First-principles data

a collision-limit estimate on ωB97M-V//PBE0-D3(BJ) predicts that the gas-phase reaction Hf(OMe)4(OH2) → Hf(OMe)4 + H2O (remark: not checked against measurements; at the collision or kT/h limit) has a log10 of an upper bound on the high-pressure rate constant in s⁻¹ (400 °C) of 13.1.
a collision-limit estimate on r²SCAN-D4//PBE0-D3(BJ) gives the gas-phase reaction SiCl2(C2H4) → SiCl2 + C2H4 (remark: not checked against measurements) a log10 of an upper bound on the high-pressure rate constant in s⁻¹ (200 °C) of 5.6, a log10 of an upper bound on the high-pressure rate constant in s⁻¹ (300 °C) of 7.8 and a log10 of an upper bound on the high-pressure rate constant in s⁻¹ (400 °C) of 9.3.